DFT results

Task: estimate the r²SCAN result for NaLiCO3 in P63/mmc.
Answer: energy of formation -1.80 eV/atom

Q: What does HSE06 give for benitoite-type BaSi4O9 (remark: doubtful: it includes the strain energy of another functional's geometry)?
A: The energy of formation is -2.98 eV/atom.

Q: What does r²SCAN give for Sr4CaCdPNBi2 in P4mm?
A: The energy of formation is -0.95 eV/atom.

Q: What does r²SCAN give for Zr2MoGe2 in P4/mbm?
A: The energy of formation is -0.75 eV/atom.

Q: What does HSE06 give for CdGa4Bi4S in R3m (remark: doubtful: it includes the strain energy of another functional's geometry)?
A: The energy of formation is -0.17 eV/atom.

Task: estimate the LDA result for MgPt4Ni2Pd2 in Imm2 (remark: doubtful: it includes the strain energy of another functional's geometry).
Answer: energy of formation -0.20 eV/atom

Q: What does LDA give for W4ZrTiMo2S16 in Amm2 (remark: doubtful: it includes the strain energy of another functional's geometry)?
A: The energy of formation is -1.17 eV/atom.

Task: estimate the MACE-MPA-0+D3(BJ) (machine-learned potential) result for Ca3MgO12 in C2.
Answer: energy of formation -1.60 eV/atom

Task: estimate the BEEF-vdW result for Pt2NiTe6 in P-31m.
Answer: energy of formation -0.29 eV/atom

Q: What does r²SCAN give for Bi3SbV4O16 in P2?
A: The energy of formation is -2.12 eV/atom.

Q: What does LDA give for SnTaVS6 in Cm (remark: doubtful: it includes the strain energy of another functional's geometry)?
A: The energy of formation is -0.90 eV/atom.

Q: What does PBEsol give for Y5BiSc2O12 in P1?
A: The energy of formation is -3.38 eV/atom.

Task: estimate the r2SCAN+rVV10 result for Sc4Ru2ZnGa in R-3m (remark: doubtful: it includes the strain energy of another functional's geometry).
Answer: energy of formation -0.60 eV/atom

Task: estimate the LDA result for ZrNb2Pt in Ama2 (remark: doubtful: it includes the strain energy of another functional's geometry).
Answer: energy of formation -0.48 eV/atom

Task: estimate the MS1 result for MnFe2Pt in I4/mmm (remark: not the ground state; doubtful: it includes the strain energy of another functional's geometry).
Answer: energy of formation -0.15 eV/atom

Task: estimate the LDA result for Sr4CaCdN2Bi2 in P4/mmm.
Answer: energy of formation -1.12 eV/atom